monoclinic Hf0.5Zr0.5O2, space group P21/c, with Ti substituted on 12.5% of the cation sublattice, Hf14Zr14Ti4O64 SQS supercell, one configuration, matched to the polar phase's (001) plane at +2% biaxial strain, own lowest-energy orientation by r²SCAN+rVV10 → average Born effective charge of Ti 5.16 e, average Born effective charge of Hf 5.23 e, average Born effective charge of Zr 5.30 e, average Born effective charge of O -2.63 e
tetragonal (P42/nmc) ZrO2 with Ti on 37.5% of the cation sites, stress-free, one quasi-random Zr20Ti12O64 cell by r²SCAN+rVV10 (remark: the tetragonal cell is distorted, and is tetragonal only on average) → average Born effective charge of Ti 5.50 e, average Born effective charge of Zr 5.54 e, average Born effective charge of O -2.76 e
tetragonal HfO2:Ti (P42/nmc, Ti at 12.5% of cations), Hf28Ti4O64 SQS supercell, one configuration, matched to the polar phase's (111) plane at 0% biaxial strain, own lowest-energy orientation by r²SCAN+rVV10 (remark: the tetragonal cell is distorted, and is tetragonal only on average) → average Born effective charge of Ti 5.18 e, average Born effective charge of Hf 5.26 e, average Born effective charge of O -2.63 e
polar orthorhombic (Pca21) Hf0.5Zr0.5O2 with Ti on 9.38% of the cation sites, stress-free, one quasi-random Zr15Hf14Ti3O64 cell by r²SCAN+rVV10 → average Born effective charge of Ti 5.29 e, average Born effective charge of Hf 5.30 e, average Born effective charge of Zr 5.36 e, average Born effective charge of O -2.66 e
tetragonal HfO2:Ti (P42/nmc, Ti at 9.38% of cations), 0 GPa, Hf29Ti3O64 quasirandom supercell, single configuration by r²SCAN+rVV10 (remark: the tetragonal cell is distorted, and is tetragonal only on average; the cell is held, and may deform if free) → average Born effective charge of Ti 5.03 e, average Born effective charge of Hf 5.29 e, average Born effective charge of O -2.63 e
polar orthorhombic (Pca21) Hf0.5Zr0.5O2 with Ti on 18.8% of the cation sites, 0 GPa, Hf13Zr13Ti6O64 quasirandom supercell, single configuration by r²SCAN+rVV10 → average Born effective charge of Ti 5.28 e, average Born effective charge of Hf 5.32 e, average Born effective charge of Zr 5.39 e, average Born effective charge of O -2.67 e
tetragonal ZrO2:Ti (P42/nmc, Ti at 12.5% of cations), Zr28Ti4O64 SQS supercell, one configuration, matched to the polar phase's (001) plane at 0% biaxial strain, own lowest-energy orientation by r²SCAN+rVV10 (remark: the tetragonal cell is distorted, and is tetragonal only on average) → average Born effective charge of Ti 5.32 e, average Born effective charge of Zr 5.46 e, average Born effective charge of O -2.72 e
tetragonal ZrO2:Ti (P42/nmc, Ti at 6.25% of cations), Zr30Ti2O64 SQS supercell, one configuration, matched to the polar phase's (001) plane at -1% biaxial strain, own lowest-energy orientation by r²SCAN+rVV10 → average Born effective charge of Ti 5.16 e, average Born effective charge of Zr 5.47 e, average Born effective charge of O -2.72 e
polar orthorhombic (Pca21) ZrO2 with Ti on 12.5% of the cation sites, 0 GPa, Zr28Ti4O64 quasirandom supercell, single configuration by r²SCAN+rVV10 → average Born effective charge of Ti 5.35 e, average Born effective charge of Zr 5.42 e, average Born effective charge of O -2.70 e
wurtzite Al0.67Sc0.33N with Zn on 2.08% of the cation sites and Ti on 2.08% of the cation sites, stress-free, one quasi-random Al30Sc16TiZnN48 cell by r²SCAN+rVV10 → average Z*_Born(Ti) for directions perpendicular to c 3.47 e, average Born effective charge of Ti, ∥ c 4.20 e, average Z*_Born(N) for directions perpendicular to c -2.77 e, average Born effective charge of N, ∥ c -2.96 e
calcium- and titanium-codoped wurtzite Al0.67Sc0.33N, with 2.08% and 2.08% of cation sites occupied, respectively, 0 GPa, Al30Sc16TiCaN48 quasirandom supercell, single configuration by r²SCAN+rVV10 → average Z*_Born(Ti) for directions perpendicular to c 3.45 e, average Born effective charge of Ti, ∥ c 4.15 e, average Z*_Born(N) for directions perpendicular to c -2.77 e, average Born effective charge of N, ∥ c -2.95 e
polar orthorhombic (Pca21) ZrO2 with Ti on 3.12% of the cation sites, 0 GPa, Zr31TiO64 quasirandom supercell, single configuration by r²SCAN+rVV10 → average Born effective charge of Ti 5.28 e, average Born effective charge of Zr 5.39 e, average Born effective charge of O -2.69 e
monoclinic HfO2, space group P21/c, with Ti substituted on 6.25% of the cation sublattice, Hf30Ti2O64 SQS supercell, one configuration, matched to the polar phase's (111) plane at -3% biaxial strain, own lowest-energy orientation by r²SCAN+rVV10 (remark: the monoclinic phase is strongly distorted) → average Born effective charge of Ti 5.21 e, average Born effective charge of Hf 5.17 e, average Born effective charge of O -2.59 e